DFT results

LiAg₂VO₄ in I4̄2m
functional: r2SCAN
crystallographic density Dx: 5.33 g/cm³
formation energy ΔEcp relative to the most competing phases: 30 meV atom⁻¹
atomisation energy per atom: 4.58 eV atom⁻¹